Calculated properties

Task: estimate the r2SCAN result for ordered Mg0.125Zn0.875O (010) (space group #8) (outermost layer Zn4O4, subsurface MgZn3O4, from the bulk band edges).
Answer: ionization potential 6.32 eV

Q: What does r²SCAN+U give for Sr2MnSi2O7 melilite (100) (outermost layer O, subsurface Sr, from the bulk band edges)?
A: The ionization potential is 5.63 eV.

Q: What does r2SCAN give for rhombohedral YOF (01-12) (space group #166) (outermost layer OF, subsurface Y, from the bulk band edges)?
A: The ionization potential is 6.83 eV.

Q: What does HSE06 give for the (010) face of titanium vanadium oxide (TiVO4) (space group #12) (outermost layer TiVO4, subsurface TiVO4, from the bulk band edges)?
A: The ionization potential is 6.92 eV.